According to LDA, P substituting for O (next to 4 Y) in LaYO3 (space group P-3m1) (1 in 18) has a net magnetic moment of the simulation cell (spin only) of 1 Bohr magnetons and a highest spin magnetic moment among all atomic sites of 0.347 Bohr magnetons.